First-principles data

Compound; Space group; System; Method; Remark; Result
triclinic Sr5P3O12; P-1; -; DFT (PBEsol); doubtful; calculated band gap 0.00 eV
L-antimony(III) oxide fluoride; -; neutral interstitial H, 24-atom cell, μ_i = μ_i(pure element); r2SCAN+D3(BJ); -; formation energy 1.55 eV
trigonal BAl3P2As2; P3m1; neutral interstitial O, 32-atom cell, μ_i = μ_i(pure element); AM05; doubtful: it includes the strain energy of another functional's geometry; formation energy -2.40 eV
monoclinic Pb5SSe2Te2; Cm; -; DFT (PBEsol); -; "calculated widest gap near the Fermi level 0.349 eV; calculated gap between filled and empty levels 0.349 eV"